Within r²SCAN+rVV10//rev-vdW-DF2, the elementary step cyclo[C(CH$_2$)CHCHCHCH]* → cyclo[C(CH)CHCHCHCH]* + H* on the Rh(211) surface (remark: not checked against measurements; the slab's lower magnetic state isn't used) is found to have a reaction energy (each species adsorbed separately) of 0.23 eV. Within rev-vdW-DF2//r²SCAN+rVV10, the reaction Hacac → C5H7O2* + H* (by C-H scission; Hacac = acetylacetone (enol)) on pristine Co(0001) (0.84 nm² of surface per supercell) (remark: not checked against measurements) is found to have a reaction energy (from the separated reactants to the adsorbed products, with the surface annealed) of -1.27 eV. the dissociation of adsorbed SiHCl$_3$ into adsorbed SiCl$_3$ and H on W(110) was studied in r²SCAN+rVV10//rev-vdW-DF2 (remark: not checked against measurements), where its reaction energy (each species adsorbed separately) equals -2.35 eV. CNH* dissociation into NH* and C* on Mo(111) was studied in RPBE//rev-vdW-DF2 (remark: not checked against measurements), where its reaction energy (each species adsorbed separately) equals -0.36 eV.